DFT results

We ran r2SCAN meta-GGA on a neutral S vacancy (V_S) in chalcopyrite copper thiogallate and found that its change in net magnetic moment per vacancy is 0.00 μB.

When Nb3Co (space group Pm-3n) is calculated with r2SCAN meta-GGA, the ΔHf is -0.01 eV/atom.

When Ba4Ta2O9 (space group P63/m) is calculated with r²SCAN+rVV10, the energy of the self-trapped hole level above the valence band maximum is 2.50 eV, the hole self-trapping energy is 0.95 eV and the STH level depth on oxygen is 2.50 eV.

We ran r²SCAN+rVV10 on SrPd₂Zn₂ intermetallic (space group I4/mmm) and found that its elastic shear modulus is 31 GPa and its Young's modulus (Y) is 83 GPa.

When Ta₄GeB (space group P4/mcc) is calculated with r²SCAN+rVV10, the Wulff shape elongation is 1, the ECS flatness is 1.031, the surface area fraction of the dominant form on the equilibrium crystal shape is 27 %, the average surface energy of the equilibrium crystal shape is 3.13 J m⁻², the formation energy of a 5 nm nanoparticle is -0.180 eV/atom and the Wulff crystal sphericity is 0.97.

We ran r²SCAN+rVV10 on OsSbTe (space group P2₁/c) and found that its ΔHf is -0.14 eV/atom.

We ran r²SCAN+rVV10 on BaZn2Sb2 (space group Pnma) and found that its mass density is 6.21 g/cc, its E_compound − E_competing phases is -58 meV atom⁻¹ and its E_coh per atom is 2.90 eV/atom.

When ScTi2N2 (space group R-3m) is calculated with r2SCAN meta-GGA, the elastic shear modulus is 103 GPa and the Young's modulus (Y) is 262 GPa.

When S in an interstitial position (Sᵢ) in ordered In₀.₅Ga₁.₅O₃ (space group P1̄) is calculated with the study of a defect (r²SCAN, against HSE06's band edges), the mid-gap defect formation energy in the most favourable chemical-potential limit is 2.98 eV and the interstitial E_f at EF = Eg/2 (elemental chemical potential) is 2.84 eV.

We ran r2SCAN meta-GGA on Zr₄RuPd intermetallic (space group P4/mmm) and found that its bulk elastic modulus is 136 GPa.

We ran HSE06 hybrid DFT on Na₂ZrNbSi₂O₈(PO₄) (space group Cc) and found that its calculated electronic band gap is 4.57 eV.

When the (110) facet of barium antimonide Ba₃Sb₄ (space group Fdd2) is calculated with r²SCAN+rVV10, the specific surface energy is 0.53 J m⁻².

We ran HSE06+D3 on Cu₂CdGeTe₃S (space group Cm) and found that its ΔHf is -0.27 eV/atom.

We ran r2SCAN meta-GGA on Zr2Ta4Al7 (space group R-3m) and found that its bulk elastic modulus is 148 GPa.

We ran HSE06 hybrid DFT on wurtzite MgTe (space group P63mc) and found that its calculated electronic band gap is 3.38 eV. As measured, it has a band gap of 3.49 eV (β, wurtzite, direct).

We ran r2SCAN meta-GGA on rock-salt magnesium monosulfide and found that its elastic shear modulus is 58 GPa and its Young's modulus (Y) is 139 GPa.

When In3GaO6 (space group Ia-3) is calculated with r2SCAN meta-GGA, the mean atomic volume is 12.3 Å³ per atom.

When the bismuth nickel selenide BiNiSe (space group P2₁3) is calculated with r²SCAN+rVV10 (remark: the magnetic order is undecided), the magnetic moment per atom is 0.04 μB per atom.

We ran DFT (PBEsol) on TiV₂ intermetallic (space group I4/mmm) and found that its mass density is 5.85 g/cc, its E_compound − E_competing phases is 42 meV atom⁻¹ and its electronic DOS g(EF) is 1.48 per eV per atom.

When Li₂GeTeO₆ (space group R3) is calculated with HSE06 hybrid DFT, the magnetic moment per atom is 0.00 μB per atom.

When the (110) facet of magnesium molybdenum oxide Mg₂MoO₄ (space group P4₁22) is calculated with r²SCAN+U, the specific surface energy is 1.36 J m⁻².

When the magnesium rhodium silicide MgRh₂Si (space group Fm3̄m) is calculated with r2SCAN meta-GGA, the bulk elastic modulus is 201 GPa.

We ran r2SCAN meta-GGA on Mg₂Pd₅Cu intermetallic (space group Pbam) and found that its magnetic moment per atom is 0.00 μB per atom.

We ran r2SCAN meta-GGA on the (112) facet of vanadium cobalt boride VCo₂B₄ (space group Immm) (no spin) and found that its workfunction is 5.04 eV.

When the (10-14) surface of Th2CN (space group R-3m) is calculated with r²SCAN+rVV10, the workfunction is 1.90 eV.

We ran r²SCAN+rVV10 on manganese thiochromite (MnCr₂S₄) (space group C2/m) and found that its ΔHf is -1.10 eV/atom.

When the (022̄1) facet of Cu₁₇Sn₂ intermetallic (space group R3̄m) is calculated with r2SCAN meta-GGA, the specific surface energy is 1.30 J m⁻².

When the barium strontium zirconium oxide BaSrZr₂O₆ (space group P4/mmm) is calculated with G0W0 with the Bethe-Salpeter equation (from r²SCAN) (remark: estimated for the indirect exciton, with the direct one at 5.37 eV), the calculated G0W0+BSE optical gap is 5.02 eV.

When Lu₂Pt intermetallic (space group Pnma) is calculated with r2SCAN meta-GGA, the bulk elastic modulus is 86 GPa.

When Au₆Hg₅ intermetallic (space group P6₃/mcm) is calculated with r2SCAN meta-GGA, the bulk elastic modulus is 94 GPa.

When rhombohedral perovskite BiAlO₃ is calculated with r2SCAN meta-GGA (remark: without LO-TO splitting), the highest phonon wavenumber at q = 0 (without LO–TO splitting) is 743 cm⁻¹.

When interstitial He in Pt2Ge5 (space group C2/c) is calculated with r2SCAN meta-GGA, the binding energy of a single interstitial He atom is -1.48 eV, the ΔV on adding one He atom is 7.8 Å^3 and the He-induced change in net cell magnetic moment (one atom added) is 0.00 μB.